Computed values

InGaZnO4, recoiling O atom, layered, Ga/Zn-ordered structure, axes b < a < c, bonded to 2 Ga and 2 Zn, 182-atom cell at 0 K, kicked along [0.54 1 0.46], 52° from pointing at a bonded neighbour, on a line that passes 1.1 Å from the In atom 4.6 Å ahead, one trajectory after a recoil of 14.3 eV by r²SCAN molecular dynamics => final displacement of the primary knock-on atom 4.0 Å